formula & symmetry & system & theory & remark & top optical phonon [cm⁻¹] \\
\hline
trigonal SnPbC$_2$ & P3m1 & - & DFT (PBEsol) & without LO-TO splitting & 625 \\
rhombohedral GaIn$_2$ScO$_6$ & R3 & -2.4% biaxial strain in the (0001) plane & SevenNet-l3i5 (machine-learned potential) & without LO-TO splitting & 629 \\
SnSe$_2$ & - & sheet, +3% biaxial strain in its plane & DFT (PBE) & without LO-TO splitting & 238 \\
tetragonal Al$_2$CuAg$_2$Ir & P-4m2 & - & MACE-MPA-0 (machine-learned potential) & without LO-TO splitting & 290 \\
trigonal Sn$_3$N$_4$ & P31c & - & DFT (PBEsol) & without LO-TO splitting & 754 \\
rhombohedral PbSnSe$_2$ & R-3m & -3.6% biaxial strain in the (10-10) plane & PET-MAD-S 1.6 (machine-learned potential) & without LO-TO splitting & 143 \\
monoclinic Al$_3$GaN$_2$P$_2$ & Pm & - & DFT (PBE) & without LO-TO splitting & 620 \\
cubic RuZrBa$_2$O$_6$ & Fm-3m & - & SevenNet-0 (machine-learned potential) & without LO-TO splitting & 736 \\
cubic RuHfSn$_2$O$_6$ & Fm-3m & - & SevenNet-l3i5 (machine-learned potential) & without LO-TO splitting & 845 \\
BN & - & sheet, +2.4% biaxial strain in its plane & GFN1-xTB (tight binding) & without LO-TO splitting & 1117 \\
trigonal Bi$_2$Mg$_2$Ca & P-3m1 & -1% uniaxial strain along [1-100] & r2SCAN meta-GGA & without LO-TO splitting & 241 \\
rammelsbergite (NiAs$_2$) & - & +2.4% uniaxial strain along [010] & PET-OMat-S (machine-learned potential) & without LO-TO splitting & 274 \\